First-principles data

Ga2Au2ZrSc (P-6m2) by r²SCAN -> ε2^inter(0.5 eV) 29, ε2^inter(0.75 eV) 31, ε2^inter(1 eV) 26, ε2^inter(1.25 eV) 15, ε2^inter(1.5 eV) 18, ε2^inter(2 eV) 24
AcBrF2 (Cmcm) by r²SCAN -> ΔEf -3.85 eV/atom
AlNaK2P2 (Ibam) by r2SCAN+rVV10 -> mean Bader effective charge QB of K 0.75 e, mean Bader effective charge QB of Na 0.79 e, mean Bader effective charge QB of Al 2.09 e, mean Bader effective charge QB of P -2.19 e
WIrSe4 (Cm) by r2SCAN+rVV10 shifted to the HSE06 gap -> RI at 589 nm (almost normal to the bc plane) 3.17, n(589 nm) at 11° from the b axis 4.17, RI at 589 nm (11° from the c axis) 4.15
SnPd6Te2 (I4mm) by r²SCAN -> ε2^inter(0.5 eV) 66, ε2^inter(0.75 eV) 51, ε2^inter(1 eV) 49, ε2^inter(1.25 eV) 37, ε2^inter(1.5 eV) 30, ε2^inter(2 eV) 18
OsSbAs (Pmn21) by r²SCAN -> minimum Os–As interatomic distance 2.48 Å, minimum Os–Sb interatomic distance 2.62 Å
Cr2Ra2FrF11 (I4/mmm) by r2SCAN+U -> magnetization M 0.00 μB/atom
WC-type MoN (P-6m2) by r²SCAN -> ωp 7.82 eV, rms band velocity at the Fermi level 6.70 ×10⁵ m/s, electrical resistivity times electron MFP 5.47 ×10⁻¹⁶ Ω m², min. plasma freq. 7.36 eV, highest plasma frequency ωp in any direction 8.67 eV, resistivity–mean free path product along the best axis 4.54 ×10⁻¹⁶ Ω m²
2H-WS2 (P63/mmc) by r2SCAN+rVV10 -> C11 253 GPa, C12 61.1 GPa, C13 13.7 GPa, C33 38.8 GPa, C44 8.5 GPa
Pu3Br3Cl4 (I-43d) by r2SCAN+rVV10 -> Fermi-level DOS including spin-orbit effects 1.25 per eV per atom
KBS2 (R-3c) by r²SCAN -> modulus of rigidity 6.3 GPa, Young's modulus (Y) 16.9 GPa, Poisson ratio 0.34, volumetric mass density 1.90 g/cm^3, bulk modulus under hydrostatic loading 16.7 GPa, elastic anisotropy (universal index) 0.66
ZnPd3Sr2Sb4 (P-4m2) by r²SCAN -> Sb 5p orbital occupancy per atom 3.9, centre of gravity of the occupied Sb 5p states with respect to the Fermi energy -3.31 eV